Calculated properties

* stannite-type Cu₂CdGeTe₄(001) with an orthorhombic Ba₂PdF₆(100) overlayer: r2SCAN+rVV10 ideal work of separation 0.545 J/m2, closest atomic contact across the interface 2.13 Å, dipole-induced potential shift at the interface 0.00295 eV
* orthorhombic Rb₂S₃(110) covered by cubic TaN(100): r2SCAN+rVV10 with HSE06 band edges (remark: this method failed a lab check: a barrier's change between two metals on one substrate) barrier height Φ_Bn 0.331 eV, barrier height Φ_Bp 2.06 eV
* Rh(001) on La₂O₃(0001) (A-type sesquioxide structure): r2SCAN+rVV10 with HSE06 band edges barrier height Φ_Bn 2.40 eV
* tetragonal SnO₂(110) with a cubic Mg₂Sn(110) overlayer: r2SCAN+rVV10 ideal work of separation 2.09 J/m2, closest atomic contact across the interface 2.04 Å, dipole-induced potential shift at the interface -1.35 eV
* In₀.₁₂₅Al₀.₈₇₅As₀.₂₅Sb₀.₇₅/In₀.₅Al₀.₅As₀.₅Sb₀.₅ heterostructure, coherently strained to (001)-oriented AlSb: HSE06 with spin–orbit coupling CBO (In₀.₅Al₀.₅As₀.₅Sb₀.₅ relative to In₀.₁₂₅Al₀.₈₇₅As₀.₂₅Sb₀.₇₅) -0.426 eV, VBO (In₀.₁₂₅Al₀.₈₇₅As₀.₂₅Sb₀.₇₅ relative to In₀.₅Al₀.₅As₀.₅Sb₀.₅) 0.0440 eV, computed bandgap of In₀.₁₂₅Al₀.₈₇₅As₀.₂₅Sb₀.₇₅ 1.34 eV, computed bandgap of In₀.₅Al₀.₅As₀.₅Sb₀.₅ 0.953 eV
* Pm-3m PdCu3(100) on Pmc21 ScAlN2(010) [wurtzite (10-10)]: r2SCAN+rVV10 closest atomic contact across the interface 1.99 Å, dipole-induced potential shift at the interface 2.10 eV
* Fm-3m Ag(100) on P21/c Ag2SiS3(001): r2SCAN+rVV10 with HSE06 band edges (remark: this method failed a lab check: a barrier's change between two metals on one substrate) barrier height Φ_Bn 0.948 eV, barrier height Φ_Bp 1.56 eV
* PtTe2 on BiI3: r2SCAN+rVV10 with HSE06 band edges (remark: unreliable, as it has next to no gap; this method failed a lab check: barrier for holes) VBO (BiI₃ relative to PtTe₂) -2.24 eV